| crystal | space group | case | method | remark | classical barrier for electron capture at charge state -1 (configuration-coordinate diagram) [eV] |
|---|---|---|---|---|---|
| wurtzite BeO | P63mc | F on O's site, net spin 0 μB at charge -1 and 1 μB at charge -2 | HSE06 | one charge is never the lowest (negative U); such barriers missed their lab check, and real ones can be far lower | 0.40 |